| compound | space group | functional | magnetic moment per atom [Bohr magnetons per atom] |
|---|---|---|---|
| monoclinic zirconium tritelluride | P2_1/m | r2SCAN+D4 | 0.00 |